MgY<sub>2</sub>HfO<sub>6</sub> in P2<sub>1</sub>/c, Va<sub>Y</sub><sup>0</sup>, vs. pure elements, 40 atoms/cell
functional: r2SCAN
formation energy: 13.6 eV

Mg2Au9Ag in P4/mmm, Pb substituting for Mg, 1 in 4
functional: rev-vdW-DF2
density of states within about 0.4 eV of the Fermi level: 0.316 states/eV per atom

MgMnSi in P4/nmm
functional: HSEsol
density of states within about 0.2 eV of the Fermi level: 0.304 states/eV per atom
spin polarisation near the Fermi level: 12.82 %

In4P3Sb in P1, Ge substituting for Sb (site 1 of 2), 1 in 4
functional: HSE06
theoretical gap between filled and empty levels: 0.000 eV

RbCdZrF7 in Cmcm, Cs substituting for Rb, 1 in 4
functional: r2SCAN
lattice constant a: 6.806 Å
lattice constant b: 11.10 Å
lattice constant c: 8.526 Å
mean distance from the doped site to its 10 nearest neighbours: 3.097 Å
change in volume per atom: -0.104 %

Sc<sub>2</sub>NbPt<sub>9</sub> in P4/mmm, Ir<sub>Pt</sub> (site 2 of 4), on 1 of 18 sublattice sites
functional: SOGGA11
density of states within about 0.4 eV of the Fermi level: 0.450 states/eV per atom

Sr<sub>2</sub>LuWO<sub>6</sub> in C2/m
functional: AM05
density of states within about 0.4 eV of the Fermi level: 0.340 states/eV per atom

YFBr2 in Immm, sheet, 1 layer
functional: r2SCAN+D3(BJ)
ionization energy: 7.8 eV

AgCuAu<sub>2</sub>Sn<sub>2</sub> in Immm, (001) face, 20.3 Å slab
functional: PET-OMat-S (machine-learned potential)
surface energy: 0.5 J/m2

Fe<sub>7</sub>Ir in I4/mmm, (100) face, 4.0 Å slab
functional: PBEsol
density of states within about 0.2 eV of the Fermi level: 1.163 states/eV per atom
spin polarisation near the Fermi level: -26.18 %
largest spin moment on one atom: 2.797 μB

RuIr<sub>4</sub>Co<sub>3</sub> in P4/mmm, (110) face, 9.3 Å slab
functional: r2SCAN
remark: doubtful
surface energy: 2.8 J/m2

ordered MnGaAl<sub>0.5</sub>In<sub>0.5</sub> in Amm2
functional: r2SCAN
remark: doubtful
shear modulus (Hill average): 44.03 GPa
Young's modulus (Hill average): 105.5 GPa
energy of mixing from MnGaAl and MnGaIn in the Amm2 structure: 30.26 meV/atom
Poisson's ratio (Hill average): 0.198
longitudinal speed of sound in a polycrystal: 4.369 km/s
transverse speed of sound in a polycrystal: 2.682 km/s

Na5HCl4 in R-3m
functional: r2SCAN
formation energy: -1.7 eV/atom

Ti2TaRu3 in Cmmm
functional: GAM
remark: doubtful: it includes the strain energy of another functional's geometry
formation energy: -0.6 eV/atom

artroeite (H<sub>2</sub>PbAlO<sub>2</sub>F<sub>3</sub>), N<sub>O</sub> (3-fold site), on 1 of 8 sublattice sites
functional: r2SCAN+rVV10
net spin moment of the cell: 1 μB

MoSi2-type Ti2Pd in I4/mmm, Y substituting for Ti, 1 in 18
functional: OFR2
remark: doubtful: it includes the strain energy of another functional's geometry
substitution energy: 1.0 eV

ordered W<sub>0.25</sub>Mo<sub>0.75</sub>Fe<sub>2</sub> in P3m1, Va<sub>Fe</sub><sup>0</sup> (site 1 of 4), simulation box of 36 atoms
functional: HSE06
density of states within about 0.4 eV of the Fermi level: 0.412 states/eV per atom
spin polarisation near the Fermi level: 18.77 %
net spin moment of the cell: 67.48 μB
largest spin moment on one atom: 3.162 μB

AuAl in Cmcm, Ga<sub>Al</sub>, on 1 of 12 sublattice sites
functional: r2SCAN+SOC
density of states within about 0.4 eV of the Fermi level: 0.246 states/eV per atom

BaMgS<sub>2</sub> in Pnma, (100) face, 3.6 Å slab
functional: HISS+SOC
ionization energy: 5.7 eV

Au<sub>3</sub>Ag<sub>3</sub>Ga in P6<sub>3</sub>/m
functional: PET-OMat-S (machine-learned potential)
volume: 18 Å³/atom

Pt<sub>8</sub>Pd in I4/mmm
functional: BEEF-vdW
remark: doubtful: it includes the strain energy of another functional's geometry
formation energy: 0.0 eV/atom

SnS<sub>2</sub> in I-42d, Bi<sub>Sn</sub>, on 1 of 10 sublattice sites
functional: GW (G₀W₀@r2SCAN)
theoretical widest gap near the Fermi level: 1.306 eV
theoretical gap between filled and empty levels: 1.238 eV
measured: undoped SnS2 (hexagonal, P-3m1): band gap = 2.3 eV

Sc<sub>4</sub>PdAg<sub>3</sub> in P4/mmm, (110) face, 7.1 Å slab
functional: HSE06
density of states within about 0.2 eV of the Fermi level: 0.741 states/eV per atom

Zn3Ta2O8 in C2/c, As substituting for Zn (site 1 of 2), 1 in 6
functional: TASK
net spin moment of the cell: 0.997 μB
largest spin moment on one atom: 0.427 μB